Simulation summary

At the HSE06+D3(BJ) level, Hf2Ti2SnS10 (space group C2/m) shows a calculated energy gap of 1.24 eV.
According to PBEsol+D3(BJ), ordered Ga<sub>0.8</sub>Al<sub>0.2</sub>As (space group Cm, No. 8) has a calculated energy gap of 0.69 eV. In experiments on Ga0.8Al0.2As (alloy, F-43m), the band gap is 1.7 eV (film, host layers of quantum well solar cell).
At the HSE06 level, ordered Mg<sub>0.4</sub>Cd<sub>0.4</sub>Zn<sub>0.2</sub>S (space group Imm2, No. 44) shows a calculated energy gap of 3.06 eV.
At the sX-LDA level, Bi<sub>2</sub>S<sub>2</sub>Te (space group R3m, No. 160) shows a calculated energy gap of 1.00 eV.
At the PBEsol+D3(BJ) level, GeS<sub>2</sub> (space group Fdd2, No. 43) shows a calculated energy gap of 2.31 eV. Measurements on GeS2 (phase not stated) find a band gap of 3.4 eV.
At the HSE06 level, TiCu<sub>3</sub>(0001) (space group P6<sub>3</sub>/mmc, No. 194) (8.3 Å film) shows a calculated energy gap of 0.00 eV.
At the DD-r²SCANH level, Sr2TiSnO6 (space group Fm-3m) shows a calculated energy gap of 5.53 eV.
At the PBEsol level, ZrTiPd(110) (space group P4/mmm, No. 123) (9.0 Å film) shows a calculated energy gap of 0.00 eV.
At the HISS level, a 2D slab of ordered InTe<sub>0.25</sub>Se<sub>0.375</sub>S<sub>0.375</sub> (space group Cm, No. 8) (1 layer) shows a calculated energy gap of 2.28 eV.
According to r2SCAN, a (100)-oriented film of MgRuGa (about 10 Å thick (on the ordered crystal's own axes)) has a calculated energy gap of 0.00 eV.
According to r2SCAN, SrPdZnGa<sub>2</sub>(100) (space group I-4m2, No. 119) (8.7 Å film) has a calculated energy gap of 0.00 eV.
According to PBEsol, the (001) surface of Hf2ZnC (space group Cmcm) (8.9 Å film) has a calculated energy gap of 0.00 eV.